Compound & Case & Theory & Remark & Quadrupole coupling C_Q of ¹⁷O [MHz] \\
\hline
amorphous InGaZnO4 of low density (4.75 g/cm³) & O atom (bonded to 2 In, 1 Ga and 1 Zn; 3.48 Å from the defect) at an O vacancy (charge 0; the missing O was bonded to 3 In; nearest metals In at 1.9 Å, In at 2.0 Å, In at 3.0 Å, Zn at 3.3 Å and In at 3.6 Å) & LAK on r2SCAN geometries & such values missed their lab check; a learned potential made the glass & -3.40 \\